Calculations on Sc diffusing by the vacancy mechanism in WSi2 [I4/mmm] (on the W sublattice, in a pair with one W vacancy) with DFT (r2SCAN) yield a μ(Sc) at the transition state of 0 Bohr magnetons, a V_rel (saddle point) of 13.5 Å³, a closest Sc-Si contact in the saddle-point configuration of 2.48 Å and a closest Sc-W contact in the saddle-point configuration of 2.99 Å.